DFT results

According to DFT-r2SCAN, CaMgS2 [R-3m] has a density ρ of 2.64 g/cc, an energy above the convex hull of competing phases of 29 meV/atom and a cohesive energy per atom of 4.46 eV atom⁻¹. At the DFT-PBE level, LiBaRh [P6<sub>3</sub>/mmc] shows an average volume per atom of 24.4 Å³/atom. According to DFT-r2SCAN, CsZr<sub>2</sub>Te<sub>3</sub> [P-6m2] (remark: the magnetic order is undecided) has a highest magnetic moment on any atom of 0.35 μ_B, a magnetization of 0.07 T, a modulus of the electron spin polarization P(E<sub>F</sub>) of 12 % and an energy by which FM order is favored over the best competing order of 0.0 meV per magnetic atom. At the DFT-r2SCAN level, KAg<sub>3</sub>S<sub>2</sub> [R-3m] shows a calculated energy gap of 1.19 eV. According to DFT-HSE06, Li3AuTe2 [Ibam] has a calculated direct gap E<sub>g</sub>^dir of 2.02 eV. According to DFT-r2SCAN, Sc2Ir2Al [C2/c] has a density ρ of 9.26 g/cc, an energy above the convex hull of competing phases of 101 meV/atom, a cohesive energy per atom of 6.16 eV atom⁻¹ and an electronic density of states at the Fermi level N(E<sub>F</sub>) of 0.71 per eV per atom. According to our DFT code (PBEsol), Si: the Si(001) surface with 1 P and 1 H added, and 3 Si removed, structure 2c3e2f has an E<sub>rel</sub> (start = 0) of -2.30 eV. According to r2SCAN+rVV10, ThZrSn [I4/mmm] has a ΔH<sub>f</sub> of -0.55 eV atom⁻¹. According to VASP (PBEsol), InAs–GaAs alloy (47% GaAs) doped with Mg to 10^18.45 cm⁻³, grown at 500 °C, anion share 0.2 and a hydrogen partial pressure of 10^−1 bar, with a post-growth anneal at 400 °C has a log₁₀(p/cm⁻³) of 18.53, an acceptor level above the valence band maximum of 0.0173 eV, a compensating charge density (log10 of the value in cm⁻³) of 14.13 and a thermodynamic supersaturation of -0.0858 eV. According to DFT-r2SCAN, Be<sub>4</sub>TeO<sub>7</sub> [F-43m] has a ΔH<sub>f</sub> of -2.36 eV atom⁻¹. At the VASP (PBEsol) level, BAs, doped with 10^18.5 cm⁻³ Be, grown at 900 °C with anion share 0 and 10^−1 bar of hydrogen, annealed at 600 °C shows a log₁₀(p/cm⁻³) of 18.42 and a thermodynamic supersaturation of -0.547 eV. At the DFT-HSE06 level, Ra<sub>2</sub>ZnN<sub>2</sub> [I4/mmm] shows a calculated energy gap of 1.06 eV. At the VASP (PBEsol with hybrid band edges) level, GaAs, doped with 10^16.91 cm⁻³ Be, grown at 670 °C with anion share 0.1 (remark: in holes, at the solubility limit) shows a doping limit in cm⁻³ (log10) of 19.07. According to r2SCAN+rVV10, Ta<sub>2</sub>Se<sub>3</sub> [R3m] has an average volume per atom of 20.1 Å³/atom. At the DFT-HSE06 level, TlSbO2 [P2/c] shows a calculated energy gap of 1.66 eV. At the DFT-r2SCAN level, the (211) surface plane of Sm<sub>2</sub>Hf<sub>2</sub>O<sub>7</sub> pyrochlore shows a surface formation energy of 1.94 J/m2. At the DFT code (PBE, 216 sites) and PyCCE level, the negatively charged NV center in diamond at a strain of (+1%, +1%, +1%) and a ¹³C abundance of 2.5% shows an isotropic hyperfine coupling of ¹³C at C1 of 114 MHz, a nuclear memories per centre of 0.890 and a FID time T2* of 0.580 µs. At the HSE06, as a correction to r2SCAN+rVV10 level, the (0001) surface plane of ordered PbGe<sub>0.5</sub>Si<sub>0.5</sub>O<sub>3</sub> [P-31c] (against: CdTe) shows a HSE06 ionization potential of 5.01 eV and a depth of the HSE06 conduction band minimum below the vacuum level of 1.45 eV. According to r2SCAN+rVV10, PbPo(BO<sub>3</sub>)<sub>2</sub> [R-3] has a CBM effective mass of 0.89 m₀. At the RPBE level, the (121) surface of La3Cu4Ge4 [Immm] shows a RPBE activation energy for H<sub>2</sub> dissociation from the gas phase of 0.25 eV and a transition-state energy E<sub>TS</sub> for dissociative adsorption of H<sub>2</sub> with the RPBE functional of 0.25 eV. At the DFT-r2SCAN level, ThPt<sub>6</sub>B<sub>2</sub> [R-3m] shows an average volume per atom of 15.6 Å³/atom. At the r2SCAN+rVV10 level, NaBa<sub>2</sub>IO<sub>6</sub> [Fm-3m] shows an average volume per atom of 14.3 Å³/atom. At the DFT-PBE level, H2N–Si(CH2)–CH2–Si–H dimers at +1.5% strain shows a destabilization energy from strain and crowding of 1.50 eV per dimer and an ionization energy E<sub>I</sub> of 3.78 eV. At the DFT code (r2SCAN) level, hexagonal 4H-SiC with Al at a doping level of 10^19.35 cm⁻³ (growth conditions: 1600 °C, anion share 1) shows a log₁₀(p/cm⁻³) of 18.59, a compensating charge density (log10 of the value in cm⁻³) of 13.11 and a thermodynamic supersaturation of -0.516 eV. At the r2SCAN+D4 level, CdI [P2<sub>1</sub>/m] shows a density ρ of 5.08 g/cc. According to VASP (HSE06), CN/3C-SiC(111) (C face, ε = +1%) has an IE of 11.9 eV and an E<sub>vac</sub> − E<sub>CBM</sub> of 9.74 eV. According to DFT-r2SCAN, Ca<sub>5</sub>Si<sub>3</sub> [I4/mcm] has a total magnetic moment per atom of 0.00 μB per atom. According to DFT-r2SCAN, NdNiC<sub>2</sub> [Amm2] has an average volume per atom of 13.2 Å³/atom. According to our DFT code (PBE), Zr Σ7(21-30) with Au and Cu has a grain boundary formation energy of -0.168 J/m2, an average segregation energy of -0.975 eV per solute and a grain-boundary expansion e<sub>GB</sub> of 0.672 angstrom. According to the learned potential PET-MAD, at its own relaxed structure and not DFT's, Ra<sub>2</sub>ThC<sub>6</sub> [C2/c] has a volume V after geometry optimisation with a machine-learned force field of 20.99 Å³/atom and a MLFF-predicted E<sub>form</sub> after MLFF relaxation of -0.026 eV atom⁻¹. At the DFT-HSE06 level, LaGaBr<sub>6</sub> [P2] shows a calculated direct gap E<sub>g</sub>^dir of 4.20 eV, a density ρ of 3.83 g/cc and an energy above the convex hull of competing phases of 56 meV/atom. At the DFT-r2SCAN level, NiPt<sub>2</sub>Zn [P4/mmm] shows a density ρ of 15.67 g/cc, an energy above the convex hull of competing phases of 18 meV/atom, a cohesive energy per atom of 4.74 eV atom⁻¹ and an electronic density of states at the Fermi level N(E<sub>F</sub>) of 0.54 per eV per atom.